Simulation summary

formula & functional & remark & ΔG of adsorption at 200 °C and a pressure of 10 Pa, harmonic adsorbate model [eV] & ΔG of adsorption at 300 °C and a pressure of 10 Pa, harmonic adsorbate model [eV] & ΔG of adsorption at 400 °C and a pressure of 10 Pa, harmonic adsorbate model [eV] \\
\hline
Al(N(CH3)2)3 adsorbed on Al-terminated Ni2Al3(10-11) & RPBE//rev-vdW-DF2 & the same calculation in rev-vdW-DF2 missed its lab check on binding energies & -0.06 & 0.25 & 0.55 \\